Q: What does LDA give for Be2TeS (P-4m2)?
A: The calculated band gap is 1.54 eV.

Task: estimate the MACE-MPA-0+D3(BJ) (machine-learned potential) result for bayerite (H3AlO3) ((100) biaxial strain, ε = -2%).
Answer: average volume per atom 7.0 Å³/atom